Simulation summary

[r2SCAN] EuCdSbH [P4/nmm]: volume per atom = 22 Å³ per atom
[PBE] GdHO [Pnma]: crystallographic density D_x = 7.53 g/cm³, energy above the lowest-energy combination of other phases = 41 meV per atom, cohesive energy E_c = 5.20 eV per atom